First-principles data

Ba3CoN2F (P4/mmm) | r²SCAN | electrons per atom (filled shells, F 2p) 5.7 | band centre from the Fermi level (filled shells, F 2p) -7.72 eV